DFT results

BN (F-43m), interstitial H, net spin 0 μB at charge +1 and 1 μB at charge 0
functional: DFT-HSE06
generalized coordinate change ΔQ, charge states +1/0: 0.90 amu^½ Å
largest single-atom relaxation between charge states +1 and 0: 0.49 Å

(10-10) surface of AlN with one NH2 group bound to each outermost aluminum atom and one hydrogen atom to each outermost nitrogen atom, Cl atom (in Cl3Ti; bonded to Ti; accepting 2 H bonds from N; one of 2 alike) of the adsorbed product of the step N-H* + TiCl4 → N-TiCl3* + HCl, surface coverage 1.08 nm⁻²
functional: PBEsol ΔSCF on r²SCAN+rVV10 geometries
remark: not checked against measurements; the product may have lower forms
ΔBE(Cl 2p3/2) vs. Cl bonded to Ti in TiCl4(g): -3.89 eV